{"compound": "H interstitial in amorphous In-Zn-O (In:Zn = 1:2)", "system": "realization no. 7 of the 156-atom cell", "method": "DD-PBE0 + transition-state theory with r2SCAN prefactors", "remark": "a learned potential made the glass; the activation energy is too high, to judge by measurements; a lower path may be missing", "activation energy of diffusion for the defect in the +1 charge state, 100–400 °C [eV]": 1.23, "log D_0 (base 10, D_0 in cm²/s) from the Arrhenius relation D = D_0 exp(-E_a/kT), q = +1, 100 to 400 °C": -0.9}
{"compound": "H interstitial in amorphous Ga2O3", "system": "average over samples", "method": "HISS + transition-state theory with r2SCAN prefactors", "remark": "a learned potential made the glass; the activation energy is too high, to judge by measurements", "activation energy of diffusion for the defect in the +1 charge state, 100–400 °C [eV]": 1.45}
{"compound": "interstitial H in amorphous In-Zn oxide (In:Zn = 1:5)", "system": "150-atom sample no. 4", "method": "HSE06 + transition-state theory with r2SCAN prefactors", "remark": "a learned potential made the glass; the activation energy is too high, to judge by measurements", "activation energy of diffusion for the defect in the +1 charge state, 100–400 °C [eV]": 0.97, "log D_0 (base 10, D_0 in cm²/s) from the Arrhenius relation D = D_0 exp(-E_a/kT), q = +1, 100 to 400 °C": -3.1}
{"compound": "H interstitial in amorphous In-Ga-O (In:Ga = 2:1)", "system": "average over samples", "method": "HISS + transition-state theory with r2SCAN prefactors", "remark": "a learned potential made the glass; the activation energy is too high, to judge by measurements", "activation energy of diffusion for the defect in the +1 charge state, 100–400 °C [eV]": 1.41}
{"compound": "an O vacancy in amorphous In-Ga oxide (In:Ga = 3:1)", "system": "mean over samples", "method": "HISS + transition-state theory with r2SCAN prefactors", "remark": "a learned potential made the glass; not checked against measurements", "activation energy of diffusion for the defect in the +2 charge state, 100–400 °C [eV]": 1.62}
{"compound": "H interstitial in amorphous In-Zn-O (In:Zn = 1:3)", "system": "realization no. 4 of the 153-atom cell", "method": "r2SCAN + transition-state theory", "remark": "a learned potential made the glass; the activation energy is too high, to judge by measurements", "activation energy of diffusion for the defect in the +1 charge state, 100–400 °C [eV]": 0.99, "log D_0 (base 10, D_0 in cm²/s) from the Arrhenius relation D = D_0 exp(-E_a/kT), q = +1, 100 to 400 °C": -1.1}
{"compound": "interstitial H in amorphous In-Zn oxide (In:Zn = 2:1)", "system": "168-atom sample no. 8", "method": "HSE06 (relaxed in HSE06) + transition-state theory with r2SCAN prefactors", "remark": "a learned potential made the glass; the activation energy is too high, to judge by measurements; corrected for the glass's own relaxation", "activation energy of diffusion for the defect in the +1 charge state, 100–400 °C [eV]": 1.28, "log D_0 (base 10, D_0 in cm²/s) from the Arrhenius relation D = D_0 exp(-E_a/kT), q = +1, 100 to 400 °C": -0.7}
{"compound": "V_O in a-In-Ga-O (In:Ga = 1:2)", "system": "realization no. 6 of the 180-atom cell", "method": "HISS + transition-state theory with r2SCAN prefactors", "remark": "a learned potential made the glass; not checked against measurements; the highest saddle's energy is only estimated; corrected for the glass's own relaxation", "activation energy of diffusion for the defect in the +2 charge state, 100–400 °C [eV]": 1.83, "log D_0 (base 10, D_0 in cm²/s) from the Arrhenius relation D = D_0 exp(-E_a/kT), q = +2, 100 to 400 °C": -0.4}
{"compound": "V_O in a-Ga-Zn-O (Ga:Zn = 2:1)", "system": "realization no. 4 of the 168-atom cell", "method": "DD-PBE0 + transition-state theory with r2SCAN prefactors", "remark": "a learned potential made the glass; not checked against measurements", "activation energy of diffusion for the defect in the +2 charge state, 100–400 °C [eV]": 1.39, "log D_0 (base 10, D_0 in cm²/s) from the Arrhenius relation D = D_0 exp(-E_a/kT), q = +2, 100 to 400 °C": -1.8}
{"compound": "a-In-Ga-Zn-O (In:Ga:Zn = 4:2:3) containing an H_i defect", "system": "realization no. 3 of the 168-atom cell", "method": "HSE06 (relaxed in HSE06) + transition-state theory with r2SCAN prefactors", "remark": "a learned potential made the glass; the activation energy is too high, to judge by measurements; corrected for the glass's own relaxation", "activation energy of diffusion for the defect in the +1 charge state, 100–400 °C [eV]": 1.31, "log D_0 (base 10, D_0 in cm²/s) from the Arrhenius relation D = D_0 exp(-E_a/kT), q = +1, 100 to 400 °C": -0.8}
{"compound": "V_O in a-Ga-Zn-O (Ga:Zn = 5:1)", "system": "realization no. 7 of the 174-atom cell", "method": "r2SCAN + transition-state theory", "remark": "a learned potential made the glass; not checked against measurements", "activation energy of diffusion for the defect in the +2 charge state, 100–400 °C [eV]": 1.36, "log D_0 (base 10, D_0 in cm²/s) from the Arrhenius relation D = D_0 exp(-E_a/kT), q = +2, 100 to 400 °C": -1.7}
{"compound": "H interstitial in amorphous Ga-Zn-O (Ga:Zn = 1:5)", "system": "realization no. 3 of the 150-atom cell", "method": "r2SCAN + transition-state theory", "remark": "a learned potential made the glass; the activation energy is too high, to judge by measurements", "activation energy of diffusion for the defect in the +1 charge state, 100–400 °C [eV]": 0.83, "log D_0 (base 10, D_0 in cm²/s) from the Arrhenius relation D = D_0 exp(-E_a/kT), q = +1, 100 to 400 °C": -2.1}